Calculated properties

| crystal | case | method | remark | initial-state Zn 1s binding-energy shift (relative to its element's mean in the defect-free film) [eV] | initial-state Zn 1s binding-energy shift (relative to the same atom without the defect) [eV] |
|---|---|---|---|---|---|
| a-InGaZnO$_4$ cooled at a rate of 270 × 10¹² K/s | Zn atom (bonded to 4 O; 2.55 Å from the defect) at an O vacancy holding one H (charge -1; as H on metal; the missing O was bonded to 1 In, 1 Ga and 2 Zn; nearest metals Ga at 1.9 Å, Zn at 2.1 Å, In at 2.3 Å, Ga at 2.4 Å and Zn at 2.5 Å) | r2SCAN | not checked against measurements; a learned potential made the glass; metals trap two of the electrons, and in HSE06 such forms are almost never as stable as charge +1; without the cell's charged background, about 0.2 eV higher per unit of positive charge; with the core hole its sign may differ | 0.44 | 0.57 |